formula	space group	system	method	remark	result
hydroxylated hexagonal La2O3(0001) surface at a coverage of 10.0 OH nm⁻²	-	C atom (in C6H18HfN3; bonded to 3 H and N; one of 6 alike) of the adsorbed product of the step O-H* + Hf(NMe2)4 → O-Hf(NMe2)3* + HNMe2, adsorbed at a surface density of 0.83 × 10¹⁴ per cm²	PBEsol ΔSCF on r2SCAN+rVV10 geometries	its lab check passed, but had no case like this; one of several forms of this termination; the surface is metastable, as it has a lower form; the product may have lower forms; a little less sure, as it converged slowly	carbon 1s ionisation energy referred to the adsorbate-free surface's vacuum level after calibration against a single measured line 288.86 eV
free pair of neutral potassium and tantalum atoms	-	pair energy minus the sum of the isolated-atom energies, lowest state found	scalar-relativistic MP2	not checked against measurements; lacks spin-orbit coupling, which matters here	interatomic potential at 1 Å 141.6 eV; interatomic potential at 1.1 Å 92.57 eV; interatomic potential at 1.2 Å 61.80 eV; interatomic potential at 1.3 Å 41.40 eV; interatomic potential at 1.4 Å 27.87 eV; interatomic potential at 1.5 Å 18.79 eV
4H-carborundum	P6_3mc, hexagonal	carbon self-interstitial, 4H structure, charge state -2, at the carbon site coordinated by 4 silicon atoms at 1.89 Å	r²SCAN	-	QTAIM charge of a single C atom 3.1 Å away from the defect centre -2.74 e; QTAIM charge of a single Si atom 3.2 Å away from the defect centre 2.72 e; QTAIM charge of a single C atom 3.3 Å away from the defect centre -2.74 e; QTAIM charge of a single Si atom 3.4 Å away from the defect centre 2.71 e; QTAIM charge of a single C atom 3.6 Å away from the defect centre -2.73 e
beta-Si3N4	P63/m	interstitial B, charge +1, no free-carrier scattering, 1e20 defects/cm³	HSE06 (partly with r2SCAN force constants) + T-matrix and Boltzmann transport	the same calculation in r2SCAN missed its lab check on dopants that give free carriers; the defect's scattering is probably a little low; this method makes the pure crystal's conductivity far too high	in-plane (⊥ c) lattice thermal conductivity at 300 K 80.7 W m⁻¹ K⁻¹; κ_ph(300 K) along c 166 W m⁻¹ K⁻¹